DFT results

* α-cristobalite SiO₂(101) surface with 4.9 single silanol groups per nm², band of the Si-O stretch of OH bonded to Si (2 modes per cell) at the reacting site before the step O-Ru(EtCp)* + N2H4 → O-Ru(NHNH2)* + EtCpH (earlier: Ru(EtCp)(dmpd) binds at O-H and loses dmpd as Hdmpd; dmpd = 2,4-dimethylpentadienyl), simulation cell of 1.6 nm²: DFT (PBEsol) (remark: not checked against measurements; another conformer than in r2SCAN+rVV10) infrared intensity I⊥ (per cell, field perpendicular to the surface plane) 89 km/mol